DFT results

* MoGeSi (space group Fdd2), (010) surface, 6.6 Å film: DFT-r2SCAN work function 4.26 eV
* Pd2LaGe2 (space group I4/mmm, tetragonal), Ba replacing La, 1 out of 5: LAK density of states within about 0.4 eV of the Fermi level 0.545 states/eV per atom
* Zn2GeP2Cl2 (space group C2, monoclinic): revPBE+D3(BJ) formation energy -0.28 eV per atom
* SiGe (space group R-3m), Sn substituting for Ge (next to 4 Ge), 1 in 16: DFT-PBEsol substitution energy 0.46 eV
* ordered In0.5Ga0.5P0.25Sb0.75 (space group C2, monoclinic): revPBE+D3(BJ) calculated band gap 0.00 eV
* C15 Zn2Hf, Sc replacing Hf, 1 out of 8: PET-OMat-S (machine-learned potential) substitution energy -0.17 eV
* Bi2Se2Te, sheet: DFT-PBE electron affinity 4.88 eV
* ordered Mo0.75W0.25Si2(010) surface (space group Immm, orthorhombic), 3.9 Å thick film: r2SCAN+rVV10 work function 4.51 eV